We ran DFT (r2SCAN) on NiSi(100)/Si(111), Cl interstitial at the interface (0.65×10¹⁴ atoms/cm²) (remark: another sort of site lies lower; an idealized interface; this method failed its lab check) and found that its shift of the electron barrier (doped less clean) is 0.08 eV. When antimony replacing silicon at the interface between ZrSi2(010) and Si(001) (0.42×10¹⁴ atoms/cm²) is calculated with DFT (r2SCAN) (remark: an idealized interface; this method failed its lab check), the shift of the electron barrier (doped less clean) is 0.00 eV.